Q: What does GGA-PBEsol give for a neutral Zn vacancy (14-fold site) in YCo2Zn10 in C2/m (26-atom cell, from the pure elements) (remark: doubtful: it relaxed to a cell whose proportions differ from the given one's by over 8%)?
A: The defect formation energy is 1.31 eV.

Q: What does HSE06 give for Ti4AlN2O in Amm2?
A: The calculated bandgap energy is 0.00 eV.